Simulation summary

With HSE, we obtain for Li on Ga's site in zinc-blende GaP (space group F-43m) (charge -1, spin 1/2, about C3v symmetry, nucleus: Li with 4 P at 2.33 to 2.54 Å, part of the defect, 2.54 Å from the atom with the most spin) a ⁷Li A-tensor eigenvalue with the smallest absolute value of 1.06 MHz, a ⁷Li principal hyperfine coupling constant of intermediate magnitude of -5.67 MHz and an A(⁷Li) principal value (largest in magnitude) of -5.67 MHz.